Calculated properties

## α-cristobalite SiO₂(101) with single silanols (one OH per surface Si) at 4.9 per nm², reaction O-H* + SiMe2(NMe2)2 → O-SiMe2(NMe2)* + HNMe2 (first ligand exchange), in-plane supercell area 1.63 nm²
ωB97M-V//r²SCAN+rVV10 with a CCSD(T) cluster correction results
remark: r2SCAN+rVV10 missed its lab check on barriers; a higher saddle may lie on the way
forward reaction barrier from the adsorbed state: 0.48 eV
apparent activation energy (TS relative to the separated reactants): -0.50 eV

## otherwise H-passivated Si(001)-2×1 surface with non-rebonded SB steps, reaction Si2H5* + H* → SiH2* + SiH4(g) (elimination from an adsorbed fragment; the group's SiH3 leaves with the other site's H) at two neighbouring atoms of a step's edge (Si-Si2H5 and Si-H), in-plane supercell area 4.73 nm²
HSE06-D3(BJ)//r²SCAN+rVV10 with a ωB97M-V cluster correction results
remark: not checked against measurements
E_a: 2.83 eV
activation energy of the reverse reaction starting from the adsorbed products: 0.40 eV